B3LYP-D4/C-PCM gives the Si(OH)3-OSi(OH)3 cluster model of SiO2 at the first transition state of silicon–oxygen bond scission by OH⁻ in water (4 further explicit waters, etchant at 1 mol/L, associative path; at this point: Si-O forms and 2 H transfers) a length of the Si–O bond to the leaving group of 1.641 angstrom, a magnitude of the imaginary wavenumber of 199 cm^-1, a d(Si–O) of the forming bond of 2.139 angstrom and an angle between the incoming and leaving groups at the reaction center of 86 degrees.
B3LYP-D4/C-PCM predicts that the second intermediate in the aqueous cleavage of the Si-O bond of Si(OH)2F-OSiH3 (a cluster model of SiO2) by H2O2 (keeping its O-O bond) (3 further explicit waters, etchant at 1 mol/L, associative path; at this point: adduct) has a length of the Si–O bond to the leaving group of 1.881 angstrom.
B3LYP-D4/C-PCM gives the first saddle point on the reaction path for Si–O bond breaking by water with H3PO4 assistance in the water-solvated SiO2 model cluster Si(OSiH3)3-OH (3 further explicit waters, etchant at 1 mol/L, associative path; at this point: Si-O forms and 2 H transfers) a length of the Si–O bond to the leaving group of 1.736 angstrom, a magnitude of the imaginary wavenumber of 505 cm^-1, a d(Si–O) of the forming bond of 1.811 angstrom and an angle between the incoming and leaving groups at the reaction center of 88 degrees.
B3LYP-D4/C-PCM gives transition state 2 for aqueous-phase rupture of the Si–O bond by H₂O with NH3 assistance in a Si(OSiH3)2F-OSiH3 cluster representing SiO2 (3 further explicit waters, etchant at 1 mol/L, associative path; at this point: 2 H transfers) a length of the Si–O bond to the leaving group of 1.657 angstrom and a magnitude of the imaginary wavenumber of 570 cm^-1.